Simulation summary

## Σ7 (321)[-111] symmetric tilt grain boundary in rock-salt ZrN
PBEsol + Landauer transport results
remark: the same calculation in r2SCAN missed its lab check on pure metals' clean boundaries
areal resistance: 1.14 fΩ m²
mean electron reflectivity: 56.4 %
area-normalized Landauer conductance: 0.4963 ×10¹⁵ S/m²

## (0001) face of low quartz (α-SiO$_{2}$), terminated by geminal silanols at 9.7 per nm², C atom (in CF2; bonded to 2 F, and to O and Si of the surface) of reacted CF2 (turned into CHF2O (with OH from the slab, on Si)), surface coverage 0.70 nm⁻²
r2SCAN ΔSCF on r2SCAN+rVV10 geometries results
remark: its lab check passed, but had no case like this; other products may be lower
C 1s binding energy (referenced to the vacuum level of the adsorbate-free surface, calibrated to one measured line): 295.98 eV

## tetragonal zirconium oxide, Mg interstitial (Mg$_{\mathrm{i}}$), at the chemical-potential limit giving the lowest formation energy, Δμ(Mg) = -0.61 eV (elemental reference)
r2SCAN with HSE06 band edges + a polaron self-interaction correction results
remark: a lower state may be missing; not checked against measurements
E$_{form}$ at the VBM (q = +1): -0.57 eV

## the reaction ScCp2Cl* + AlCl2* → ScCp2* + AlCl3* on Al/Sc-terminated Al3Sc(111)
harmonic transition-state theory on r2SCAN+rVV10//rev-vdW-DF2 results
remark: the same calculation in rev-vdW-DF2 missed its lab check on barriers
base-10 logarithm of the per-site forward rate constant in s⁻¹ at 200 °C and unit coverages: 7.6
base-10 logarithm of the per-site forward rate constant in s⁻¹ at 300 °C and unit coverages: 8.5
base-10 logarithm of the per-site forward rate constant in s⁻¹ at 400 °C and unit coverages: 9.1
log10 of the reverse rate coefficient in s⁻¹ per surface site at 300 °C, for unit coverages of the reacting species: 10.7